DFT results

compound	symmetry	case	method	minimum interatomic distance r$_{min}$ for Ta-Ta pairs [Å]	minimum interatomic distance r$_{min}$ for Ta-Rh pairs [Å]	minimum interatomic distance r$_{min}$ for Rh-Rh pairs [Å]
rhodium	Fm$\bar{3}$m	tantalum atoms randomly occupying rhodium lattice sites, N$_{defects}$/N$_{sites}$ = 12.0/100	DFT (PBEsol)	2.76	2.54	2.60